When HfTi₂V₂N₅ [R3̄m, rhombohedral] is calculated with revTPSS, the theoretical bandgap energy is 0.00 eV. When ZnSiN₂ [P3m1, trigonal] (+2.25% biaxial strain parallel to (0001)) is calculated with GW (G₀W₀@PBE), the theoretical bandgap energy is 1.22 eV. When elpasolite K₂NaAlF₆ (-1% biaxial strain parallel to (111)) is calculated with DFT (r2SCAN), the theoretical bandgap energy is 8.28 eV. When TiMoS3Se [P3m1] is calculated with GFN1-xTB (tight binding) (remark: doubtful: it relaxed to a cell whose proportions differ from the given one's by over 8%), the theoretical bandgap energy is 0.00 eV. When CuPt-ordered Ga2AsSb [R3m] is calculated with WC, the theoretical bandgap energy is 0.00 eV. In the lab, GaAs0.5Sb0.5 (alloy, F-43m) shows a band gap of 0.81 eV. We ran PW91 on Sc₂YAlO₆ [P6̄m2, hexagonal] and found that its theoretical bandgap energy is 3.58 eV. When Sc₂Ge₂Te₅ [P3̄m1, trigonal] (under uniaxial strain of +1% in the [11̄00] direction, other dimensions fixed) is calculated with DFT (LDA), the theoretical bandgap energy is 0.64 eV. When ScZnAlO₄ [R3m, rhombohedral] (-2% biaxial strain parallel to (0001)) is calculated with PW91, the theoretical bandgap energy is 3.31 eV.